Computed values

Crystal, Space group, Theory, Remark, "Energy of mixing ΔE_mix (reference states: BaZnOSe and BaCdOSe, both in space group Pm) [meV atom⁻¹]"
monoclinic Ba4 Cd1 O4 Se4 Zn3, Pm, MACE-MPA-0 (machine-learned potential), doubtful: the cell and its end members may not have kept one structure, 2.967
monoclinic Ba4 Cd3 O4 Se4 Zn1, Pm, DFT-r2SCAN, doubtful: the cell and its end members may not have kept one structure, 6.676